vdW-DF gives SrPtP6 in No. 12 a G_VRH of 25.46 GPa, a modulus of elasticity (Hill average) of 64.65 GPa, a Poisson's ratio (Hill) of 0.270, a vL (polycrystal) of 4.368 km s⁻¹ and a polycrystalline transverse sound velocity of 2.454 km s⁻¹.
MACE-MPA-0 (machine-learned potential) gives CoLa2C2 in I4/mmm a G_VRH of 30.65 GPa, a modulus of elasticity (Hill average) of 82.47 GPa, an elastic stiffness constant C11 of 130.5 GPa, an elastic stiffness constant C12 of 66.00 GPa, an elastic stiffness constant C13 of 59.28 GPa and an elastic stiffness constant C33 of 174.7 GPa.
SevenNet-0 (machine-learned potential) gives AuCuHgSnTe4 in No. 82 a G_VRH of 8.40 GPa, a modulus of elasticity (Hill average) of 23.60 GPa, an elastic stiffness constant C11 of 48.87 GPa, an elastic stiffness constant C12 of 37.98 GPa, an elastic stiffness constant C13 of 37.66 GPa and an elastic stiffness constant C33 of 47.85 GPa.
PET-OMat-S (machine-learned potential) predicts that LuCrB4 in No. 65 has a G_VRH of 205.3 GPa, a modulus of elasticity (Hill average) of 468.9 GPa, a Poisson's ratio (Hill) of 0.142, a vL (polycrystal) of 7.863 km s⁻¹, a polycrystalline transverse sound velocity of 5.080 km s⁻¹ and a θD^el of 786.5 K.
PET-MAD-S 1.6 (machine-learned potential) predicts that Cs2Ag2HfS4 in C222 has a G_VRH of 13.65 GPa, a modulus of elasticity (Hill average) of 34.61 GPa, a Poisson's ratio (Hill) of 0.267, a vL (polycrystal) of 2.942 km s⁻¹, a polycrystalline transverse sound velocity of 1.658 km s⁻¹ and a θD^el of 178.1 K.
MACE-MPA-0 (machine-learned potential) gives FeCo4Pt in F-43m a G_VRH of 99.37 GPa, a modulus of elasticity (Hill average) of 260.1 GPa, an elastic stiffness constant C11 of 340.3 GPa, an elastic stiffness constant C12 of 169.4 GPa, an elastic stiffness constant C44 of 109.9 GPa and a Poisson's ratio (Hill) of 0.308.
PET-OMat-S (machine-learned potential) gives Li2HgSiS3Se in Cc a G_VRH of 16.62 GPa, a modulus of elasticity (Hill average) of 43.29 GPa, a largest normal-mode wavenumber at the simulation cell's Brillouin-zone center of 542.9 1/cm, an energy relative to the Cm ordering with 67% unlike pairs of 7.144 meV per atom, a Poisson's ratio (Hill) of 0.303 and a vL (polycrystal) of 3.889 km s⁻¹.
MACE-MPA-0 (machine-learned potential) gives Sc2PbSb in No. 63 a G_VRH of 28.10 GPa, a modulus of elasticity (Hill average) of 72.77 GPa, a Poisson's ratio (Hill) of 0.295, a vL (polycrystal) of 3.768 km s⁻¹, a polycrystalline transverse sound velocity of 2.033 km s⁻¹ and a θD^el of 229.3 K.